Calculated properties

RuSi (Immm, no. 71) by r2SCAN → elastic stiffness constant C11 348 GPa, elastic stiffness constant C12 117 GPa, elastic stiffness constant C13 136 GPa, elastic stiffness constant C22 461 GPa, elastic stiffness constant C23 179 GPa, elastic stiffness constant C33 603 GPa